Calculated properties

MnWTa2(110) slab in Fm-3m, slab thickness = 4.4 Å / DFT-PBEsol / surface formation energy: 3.0 J/m²
Pt5Fe(110) slab in P4/mmm, slab thickness = 5.8 Å / DFT-PBEsol / surface formation energy: 2.3 J/m²
Ga3PtLa(100) slab in I4mm, slab thickness = 6.5 Å / DFT-PBEsol / surface formation energy: 1.3 J/m²
Rb2MgCdF6 in Fm-3m, (110) surface, 11.9 Å film / HSE12s (remark: doubtful: it includes the strain energy of another functional's geometry) / surface formation energy: 0.8 J/m²
NaAlSe2 in C2/c, (010) surface, 8.8 Å film / DFT-r2SCAN / surface formation energy: 0.2 J/m²
RbZnP in P-6m2, (11-20) surface, 8.1 Å film / MACE-MPA-0 (machine-learned potential) / surface formation energy: 0.4 J/m²
Zn6Ag5Au(100) slab in C2/m, slab thickness = 20.3 Å / SG4 (remark: doubtful: it includes the strain energy of another functional's geometry) / surface formation energy: 1.1 J/m²
Al6GaAg2(100) slab in C2/m, slab thickness = 12.7 Å / DFT-PBEsol / surface formation energy: 1.1 J/m²
ZnPdY(10-10) slab in P-62m, slab thickness = 6.2 Å / PET-MAD-S 1.6 (machine-learned potential) / surface formation energy: 1.5 J/m²
SnFe2PbO6(110) slab in Pmn21, slab thickness = 8.9 Å / rMS-RPBEl (remark: not the ground state; doubtful: it includes the strain energy of another functional's geometry) / surface formation energy: 0.2 J/m²
RhRuHf2(110) slab in Fm-3m, slab thickness = 4.6 Å / DFT-r2SCAN / surface formation energy: 1.9 J/m²
IrY2Si2(010) slab in C2/m, slab thickness = 6.3 Å / HISS (remark: doubtful: it includes the strain energy of another functional's geometry) / surface formation energy: 1.9 J/m²